DFT results

1. Rb2BaSiO4 (P213): DFT-r2SCAN volume per atom 18.0 A^3/atom
2. VMnP (P-62m, no. 189): r2SCAN+rVV10 volume per atom 11.9 A^3/atom